Within r²SCAN, Sc5Si2S2 [Cmce, orthorhombic] is found to have a net magnetic moment of 0.21 μB/atom.